Calculated properties

When the Ru$_3$Sc$_3$BP$_2$ (10$\bar{1}$0) surface (space group P$\bar{6}$2m, #189) (5.6 Å thick film) is calculated with HSE12s, the density of states within about 0.2 eV of the Fermi level is 0.472 states/eV per atom. When a V$_{O}$[0] center (next to 1 Nb and 1 Ta) in NbTa$_3$K$_4$O$_{12}$ (space group Im$\bar{3}$m, #229) (40-atom cell, chemical potentials of the pure elements) is calculated with SCAN+rVV10, the defect formation energy is 6.40 eV. When the BiAlNi$_2$Ti$_2$ (110) surface (space group I$\bar{4}$2d, #122) (6.2 Å thick film) is calculated with HSE06, the calculated band gap is 0.00 eV. When Co$_5$GeSi$_4$ (space group P4/m, #83) is calculated with r2SCAN, the energy of formation is -0.18 eV per atom. When a V$_{Zn}$[0] center (site 2 of 4) in SnZn$_8$Mg$_3$ (space group P3m1, #156) (calculated in a cell of 36 atoms) is calculated with PBEsol, the density of states within about 0.4 eV of the Fermi level is 0.307 states/eV per atom. When the MgBa$_5$ (110) surface (space group C2/m, #12) (8.3 Å thick film) is calculated with mBEEF, the calculated band gap is 0.00 eV. When a H$_{O}$ center (next to 2 Zr) in PZT 50/50 (Pb$_2$ZrTiO$_6$) (space group Cm, #8) (sublattice concentration 1/18) is calculated with optPBE-vdW (remark: doubtful: it includes the strain energy of another functional's geometry), the substitution energy is 4.92 eV. When AlCoRu (space group Cmcm, #63) is calculated with LDA, the calculated band gap is 0.00 eV. We ran PBEsol on the Zn$_2$RhBa (11$\bar{2}$0) surface (space group R3m, #160) (6.5 Å thick film) and found that its density of states within about 0.2 eV of the Fermi level is 0.453 states/eV per atom. When the PtCs$_2$F$_4$Cl$_2$ (100) surface (space group I4/mmm, #139) (7.0 Å thick film) is calculated with r2SCAN, the surface energy is 0.18 J/m². When the ZnPd$_2$Mg (110) surface (space group P4/mmm, #123) (4.2 Å thick film) is calculated with vdW-DF3-opt1 (remark: doubtful: it includes the strain energy of another functional's geometry), the surface energy is 1.45 J/m². When a B$_{Si}$ center (site 4 of 5) in Ge$_2$Si$_5$C (space group Cm, #8) (sublattice concentration 1/30) is calculated with LDA (remark: doubtful: it includes the strain energy of another functional's geometry), the substitution energy is 1.59 eV. When a sheet of 2H-MoSSe (space group P63mc) (3 layers) is calculated with r2SCAN+D3(BJ) (remark: doubtful: the gap is so narrow that the bands may be inverted), the hole mass (harmonic mean over directions) is 1.203 m_e. When Co$_3$Ta (space group P6$_3$/mmc, #194) is calculated with r2SCAN, the density of states within about 0.4 eV of the Fermi level is 0.863 states/eV per atom. When the Rh$_2$MgSi (001) surface (space group Cmcm, #63) (10.5 Å thick film) is calculated with r2SCAN+rVV10, the density of states within about 0.2 eV of the Fermi level is 0.415 states/eV per atom. When Co6AlAgCu6 (space group Pm) is calculated with EAM (force field), the shear modulus (Hill average) is 35.77 GPa, the Young's modulus (Hill average) is 97.80 GPa, the highest zone-centre vibration of the computed cell is 373.4 cm⁻¹, the energy of mixing from Co3AgCu3 and Co3AlCu3 in the R3m structure is 0.137 meV/atom, the Poisson's ratio (Hill average) is 0.367 and the longitudinal speed of sound in a polycrystal is 4.519 km/s. We ran HSE06 on the SnTi$_2$Ca$_2$O$_8$ (110) surface (space group C2/m, #12) (10.5 Å thick film) and found that its ionization potential is 7.20 eV. We ran rVV10 on a Te$_{I}$ center in zirconium triiodide (ZrI$_3$) (space group P6$_3$/mcm, #193) (16.7% Te doping) (remark: doubtful) and found that its net spin moment of the cell is 0.500 μB and its largest spin moment on one atom is 0.146 μB. When the Co$_3$Fe (100) surface (space group I4/mmm, #139) (7.0 Å thick film) is calculated with PBEsol, the work function is 4.70 eV. When OsPbBaO$_6$ (space group P312, #149) is calculated with HSE06, the calculated widest gap near the Fermi level is 1.052 eV and the calculated gap between filled and empty levels is 1.052 eV. When a Na$_{Zr}$ center in B33 AlZr (sublattice concentration 1/12) is calculated with PBEsol, the substitution energy is 2.48 eV. When a Mn$_{Cd}$ center in stannite CdCu$_2$GeTe$_4$ (sublattice concentration 1/5) is calculated with HSE06, the lattice constant a is 6.191 Å, the lattice constant c is 12.02 Å, the mean distance from the doped site to its 4 nearest neighbours is 2.781 Å and the change in volume per atom is -0.345 %. We ran TASK on the CuPd$_2$Fe (100) surface (space group I4/mmm, #139) (5.8 Å thick film) and found that its work function is 4.14 eV. When In$_2$Ag$_3$Au$_2$ (space group C2/m, #12) is calculated with BEEF-vdW, the density of states within about 0.4 eV of the Fermi level is 0.270 states/eV per atom.